Simulation summary

Calculations on regular Si-Si bond + N, near the SiO$_2$/Si$_{0.5}$Ge$_{0.5}$(001) interface (Si$_{0.5}$Ge$_{0.5}$ strained to Si) (d$_{int}$ = 1.6 Å (in Si$_{0.5}$Ge$_{0.5}$, from interface #1)) with r2SCAN (remark: one site in one model; a metastable level in HSE06; its rebonding leaves an atom further out short of a bond; the same calculation in HSE06 missed its lab check) yield a thermodynamic charge-state transition energy (0/-1) from the valence band top of Si$_{0.5}$Ge$_{0.5}$ of 0.03 eV.